Computed values

PBEsol ΔSCF on r²SCAN+rVV10 geometries gives a surface Ti atom (bonded to 5 N, and to F and W of the adsorbate; 0.1 Å above the adsorbate-free surface's top heavy atom; one of 2 alike) beside the adsorbed product of the step WF5* → WF4* + F* (earlier: WF6 dissociates at its bond to F) on bare TiN(100) (coverage 0.86 per nm²) (remark: its lab check passed, but had no case like this; the product may have lower forms) a Ti 2p3/2 core-level shift with respect to the substrate line of 0.00 eV.
r²SCAN ΔSCF on r²SCAN+rVV10 geometries gives a surface Ti atom (bonded to 5 O, and to Cl of the adsorbate; 0.7 Å below the adsorbate-free surface's top heavy atom) beside intact adsorbed AlMe2Cl on clean (101) face of TiO2 in the anatase structure (coverage 0.86 per nm²) (remark: its lab check passed, but had no case like this; less sure, as electrons probably drifted into a level that the hole pulls down; less sure for a transition metal in a compound) a Ti 2p3/2 core-level shift with respect to the substrate line of -0.06 eV and a final-state term of ΔEB(Ti 2p3/2) relative to the substrate peak of 0.08 eV.
HSE06 ΔSCF on r²SCAN+rVV10 geometries gives a Ti atom (in C6H15O3Ti; bonded to 3 O, and to 3 O of the surface) of the adsorbed product of the step O-Ti(OiPr)3* + H2O → O-Ti(OH)(OiPr)2* + iPrOH (earlier: Ti(OiPr)4 binds at O-H and loses OiPr as iPrOH) on am-Ta2O5 with a surface OH concentration of 4.7 per nm² (coverage 0.79 per nm²) (remark: not checked against measurements; one small patch, and a learned potential made the glass; the surface is metastable, as it has a lower form; the product may have lower forms; less sure for a transition metal in a compound) a core-level Ti 2p3/2 binding-energy shift (relative to Ti bonded to 4 O in gaseous Ti(OiPr)4) of -0.05 eV.
RPBE ΔSCF on r²SCAN+rVV10 geometries predicts that a surface Ti atom (bonded to 8 Si, and to F of the adsorbate; 0.2 Å above the adsorbate-free surface's top heavy atom; one of 2 alike) beside reacted SF4 (split into S (on Si and Ti), 3 × F (on Ti) and F (on Si and Ti)) on bare C54-TiSi2(001) (coverage 0.64 per nm²) (remark: its lab check passed, but had no case like this; the thin slab distorts; the surface is metastable, as it has a lower form; other products may be lower) has a Ti 2p3/2 core-level shift with respect to the substrate line of 1.06 eV.